Simulation summary

[r2SCAN+rVV10//rev-vdW-DF2] reaction Co(EtCp)* → Co(cyclo[C(CHCH3)CHCHCHCH])* + H* on Si-terminated CoSi2(111) (remark: the same calculation in rev-vdW-DF2 missed its lab check): reaction barrier measured from the adsorbed reactant = 1.10 eV
[r2SCAN+rVV10] CaHfO3 perovskite, (110) epilayer with 0% biaxial strain, sp. gr. P-1, pseudocubic a ≤ b (remark: not checked against measurements): lattice parameter a = 3.971 Å, lattice parameter b = 3.981 Å, cell length c = 3.976 Å, V per formula unit = 62.86 Å^3, ⟨B–X–B⟩ angle (B = octahedral cation, X = bridging anion) = 146.2 degrees, largest cell-angle deviation Δθ_max from 90° = 0.9 degrees
[r2SCAN ΔSCF on r2SCAN+rVV10 geometries] Si(100)-(2×1), with one OH and one H on each dimer, and every OH on the same side of the row, C atom (in C5H8O2; bonded to O and 2 C, and to Si of the surface) of reacted acetylacetone (enol) (inserted into a surface Si-Si bond), coverage 0.85 per nm² (remark: not checked against measurements; other products may be lower): C 1s binding energy shift vs. gas-phase acetylacetone (reference C bonded to O and 2 C, bond lengths to non-H atoms 1.25, 1.43 and 1.50 Å) = -2.27 eV, initial-state part of the C 1s shift (relative to C bonded to O and 2 C in gaseous Hacac, 1.25, 1.43 and 1.50 Å from its heavy neighbours) = -0.10 eV, final-state (screening) part of the C 1s shift (relative to C bonded to O and 2 C in gaseous Hacac, 1.25, 1.43 and 1.50 Å from its heavy neighbours) = -2.17 eV
[a mean-field microkinetic model on optB88-vdW//rev-vdW-DF2 (worse than guessing on published processes)] thermal ALD of RuAl on Al-terminated RuAl(100) from Ru(Me-amd)2(CO)2, then Al(CH3CH(CH2)CH3)3, doses: 10 Pa for 2 s then 100 Pa for 10 s, with 5 s purges, Me-amd: N,N'-dimethylacetamidinate (remark: this model missed its lab check; depends on steps whose barriers are unknown; growth from the precursor alone may be false; the precursor already loosens a ligand as it lands; the model has no sink for the precursor's carbon, so any that stays limits growth; the cycles deposit an excess of the co-reactant's metal, with solid Al2O3 favoured; the co-reactant alone keeps depositing its own metal): net Al GPC at 100 °C = 1.2 atoms/nm², net Ru GPC at 100 °C = 0.00 atoms/nm², net Al GPC at 200 °C = 660 atoms/nm², net Ru GPC at 200 °C = 0.00 atoms/nm², net Al GPC at 300 °C = 10000 atoms/nm², net Ru GPC at 300 °C = 0.00 atoms/nm²
[r2SCAN on HSE06 geometries] rutile O2Ti, Fe substitutional on Ti, charge 0, spin 2, about D2h symmetry, nucleus: O with 3 Ti at 1.95 to 1.96 Å, 4.54 Å from the atom with the most spin, mean of 2 alike (remark: in a test radical the isotropic part was over 25% off the all-electron value): ¹⁷O A_iso = -0.53 MHz, anisotropic ¹⁷O hyperfine coupling constant b (A∥ = a + 2b) = -0.25 MHz
[scalar-relativistic MP2] Li–I pair (neutral atoms, isolated), lowest state found, referenced to the free atoms (remark: not checked against measurements; less sure, as one determinant describes the pair poorly): interatomic potential at 0.125 Å = 7309.7 eV
[PBE0-D3(BJ)] gas-phase reaction ReO3(OiPr) → ReO3(OH) + propene: absolute value of the TS imaginary frequency = 658 cm-1, C-H distance of the breaking bond at the TS = 1.182 Å, O-C distance of the breaking bond at the TS = 2.461 Å, R_TS(O-H) for bond formation = 1.683 Å
[r2SCAN meta-GGA] amorphous In-Ga-Zn-O (In:Ga:Zn = 1:1:4), O atom (bonded to 2 In and 1 Zn; 3.90 Å from the defect) at an O vacancy holding two H (charge +2; as one H on metal and a hydroxyl; the missing O was bonded to 1 In and 3 Zn; nearest metals Zn at 1.9 Å, Zn at 2.0 Å, Zn at 2.4 Å, In at 2.6 Å and Ga at 3.1 Å) (remark: such values missed their lab check; a learned potential made the glass): ¹⁷O quadrupole coupling constant (C_Q) = 4.88 MHz, EFG asymmetry parameter η = 0.12
[ωB97M-V//ωB97X-D3(BJ)] gas-phase dissociative electron attachment e⁻ + HfCl2(OtBu) → HfCl(OtBu) + Cl⁻ (remark: not checked against measurements; the spin-orbit correction may lower a closed shell slightly too much): thermochemical threshold E_th(0 K) = 1.44 eV
[DD-PBE0] interstitial F in amorphous In-Ga-Zn oxide (In:Ga:Zn = 4:2:3), at a site where it rests at charge -1 as a fluoride ion, with F bonded to Ga at 2.14 Å, In at 2.16 Å, Fermi level at the conduction band minimum, against ½F2 (remark: a learned potential made the glass; not checked against measurements; one site in one model): E^f (q = -1) = -3.88 eV
[r2SCAN+rVV10] substrate-free HfO2 film 6 cation layers thick, cut parallel to the (010) plane of the monoclinic P21/c crystal, 1 O replaced by 2 Cl apiece on each surface per 26 Å² cell (remark: not checked against measurements; the k-mesh can miss a band edge): EA (bulk band edge, mean of both faces) = 4.05 eV
[r2SCAN+rVV10] porous organosilicate glass (SiCOH) with two methyl groups to three Si (modelled as Si27C18O45H54), reaction Si-O + HBr → Si-Br + H-O of one molecule with one Si-O bond, at one 1.63 Å bond picked for a low product, with the attacked Si bonded to 3 O and 1 C, and the leaving O to 2 Si at an angle of 151° to the bond (remark: not checked against measurements; the glass is a bond-switching model): relative energy ΔE of the reactant complex (free gas + empty glass = 0) = -0.36 eV